Calculations on the Sr_Hf–C_O pair in orthorhombic HfO2 (Pca2_1) (charge state -1, 3-fold coordinated O site, C1 symmetry) with HSE06 at r²SCAN's lattice yield a bond length C-O (at the defect) of 1.451 Å.
With r²SCAN+rVV10, we obtain for a C atom (in C5HF6O2; bonded to O and 2 C; one of 2 alike) of reacted hexafluoroacetylacetone (enol) (split into C5HF6O2 (on Zn) and H (on O)) on wurtzite (B4) ZnO with a bare (10-10) surface (adsorption density 0.75 nm⁻²) (remark: other products may be lower) a bond length C-O of 1.26 Å, a shortest bond length C-C of 1.39 Å, a longest bond length C-C of 1.54 Å and a height above the adsorbate-free surface's top heavy atom of 2.4 Å.
With r2SCAN meta-GGA, we obtain for the Ti_In–C_O pair in cubic In2O3 (C1 geometry, q = +2) a bond length C-O (at the defect) of 1.385 Å and a net spin moment of 1 μB.
With r²SCAN+rVV10, we obtain for a C atom (bonded to O and Co, and to Si of the surface) of intact adsorbed dicobalt hexacarbonyl tert-butylacetylene on bare NiSi (010) substrate (Pnma axes, b < a, c) (adsorption density 0.44 nm⁻²) (remark: the thin slab distorts; the surface is metastable, as it has a lower form; partly dissociated, with a bond stretched by over 18%; a bond of the surface opens) a bond length C-O of 1.19 Å, a bond length C-Co of 1.89 Å, a bond length C-Si (to the surface) of 2.03 Å and a height above the adsorbate-free surface's top heavy atom of 2.0 Å.
Calculations on the Va_O–C_O pair in ordered Hf0.5Zr0.5O2 (Pc) (C1-symmetry defect of charge +2 at a 3-fold coordinated oxygen site, polar orthorhombic structure with alternating (001) layers of hafnium and zirconium) with r2SCAN meta-GGA yield a bond length C-O (at the defect) of 1.567 Å and a net spin moment of 0 μB.
Calculations on a C atom (in C5HF6O2, which has no bond to the surface; bonded to O and 2 C; one of 2 alike) of reacted hexafluoroacetylacetone (enol) (split into C5HF6O2 (with no bond to the surface) and H (on N)) on GaN(0001) slab with a mixed top termination of 75% Ga–NH2 and 25% Ga–NH3 (adsorption density 0.95 nm⁻²) with r²SCAN+rVV10 (remark: the slab has an unscreened polarization field; other products may be lower) yield a bond length C-O of 1.26 Å, a shortest bond length C-C of 1.39 Å, a longest bond length C-C of 1.54 Å and a height above the adsorbate-free surface's top heavy atom of 2.9 Å.